Calculated properties

formula, symmetry, system, theory, remark, result, measured
zinc-blende AlP, F-43m, "(110) surface, 3.9 Å film", r2SCAN, -, specific surface energy 0.8 J m-2, -
Ta3V2C5 (001), #71, 7.7-Å-thick slab, PBE, -, mean density of states in a window of roughly ±0.2 eV centred on EF 0.525 states/eV per atom, -
CoNi2Si6 (10-10), #164, 9.8-Å-thick slab, PBEsol, -, work function φ 4.9 eV, -
fluorite-type NiSi2 (110), -, 9.6-Å-thick slab, LDA, doubtful: it includes the strain energy of another functional's geometry, specific surface energy 1.6 J m-2, -
MgCuO2, #11, -, PBEsol, "doubtful: a missing or small moment may come from starting with too little spin, or none", calculated largest gap near EF 1.231 eV; calculated ε(lowest unoccupied) − ε(highest occupied) 0.000 eV, -
Zr4PtZn (100), #12, 5.4-Å-thick slab, PBEsol, -, work function φ 3.7 eV, -
In6Te2SeS3, Cm, -, PBE+D3(BJ), doubtful: the gap is so narrow that the bands may be inverted, directionally averaged hole effective mass (harmonic mean) 0.165 m_e, -
orthorhombic MgSiN2 (100), #33, 13.3-Å-thick slab, PBE0@PBE, -, calculated band gap 4.2 eV, bulk MgSiN2 (Pna21): band gap 5.6 eV (X-ray emission and absorption)